DFT results

Crystal, Space group, System, Method, Result
Ni4GeSi3, Pm, +1.5% uniaxial strain along [001], DFT (LDA), maximum distance from Ni to its first-shell neighbors 2.748 Å; avg. transverse strain εT -0.449 %
orthorhombic FeNiB₂, Amm2, -, DFT-PBEsol, maximum distance from Ni to its first-shell neighbors 2.132 Å
orthorhombic CuCoPtNi, Pmmm, +1.5% biaxial strain parallel to (100), DFT (LDA), maximum distance from Ni to its first-shell neighbors 2.586 Å; perpendicular strain ε⊥ along the (100) normal -1.852 %
orthorhombic La₃Ni₄Si₄, Immm, -, DFT-PBEsol, maximum distance from Ni to its first-shell neighbors 2.363 Å
monoclinic Pt₂NiCu₃, Cm, -3% biaxial strain parallel to (001), DFT-PBEsol, maximum distance from Ni to its first-shell neighbors 3.016 Å; perpendicular strain ε⊥ along the (001) normal 2.585 %
B31 nickel monosilicide, -, pressurized to 2 GPa, DFT-PBEsol, maximum distance from Ni to its first-shell neighbors 2.651 Å; (V − V0)/V0 -1.049 %
orthorhombic nickel germanide, Pnma, -0.8% biaxial strain parallel to (010), DFT-PBE, maximum distance from Ni to its first-shell neighbors 2.821 Å; perpendicular strain ε⊥ along the (010) normal 0.925 %
monoclinic NiAl₅, C2/m, +4.5% biaxial strain parallel to (001), DFT (r2SCAN), maximum distance from Ni to its first-shell neighbors 2.870 Å; perpendicular strain ε⊥ along the (001) normal -3.842 %
orthorhombic La₂Ni₅Cu₅, Amm2, -3% biaxial strain parallel to (001), DFT-PBE, maximum distance from Ni to its first-shell neighbors 3.092 Å; perpendicular strain ε⊥ along the (001) normal 3.189 %
nisbite (nickel diantimonide), -, -, DFT-PBE, maximum distance from Ni to its first-shell neighbors 2.595 Å
monoclinic Pd₂NiPtGe₄, Pm, -3% biaxial strain parallel to (100), DFT-PBEsol, maximum distance from Ni to its first-shell neighbors 2.515 Å; perpendicular strain ε⊥ along the (100) normal 3.696 %
Fe4PtNi5, P2/m, -3% biaxial strain in the (100) plane, DFT-PBEsol, maximum distance from Ni to its first-shell neighbors 2.627 Å; perpendicular strain ε⊥ along the (100) normal 2.208 %
MnFeNi2, Pmmm, -, DFT-PBE, maximum distance from Ni to its first-shell neighbors 2.684 Å
monoclinic ZrPtNi₂Si₄, Pm, pressurized to 4 GPa, DFT-PBEsol, maximum distance from Ni to its first-shell neighbors 2.781 Å; (V − V0)/V0 -3.228 %
monoclinic Pt₄Pd₃NiSi₈, Pm, +2% biaxial strain parallel to (001), DFT (r2SCAN), maximum distance from Ni to its first-shell neighbors 2.960 Å; perpendicular strain ε⊥ along the (001) normal -1.637 %
orthorhombic TiNiSi, -, -2% biaxial strain parallel to (001), DFT-PBEsol, maximum distance from Ni to its first-shell neighbors 2.854 Å; perpendicular strain ε⊥ along the (001) normal 1.433 %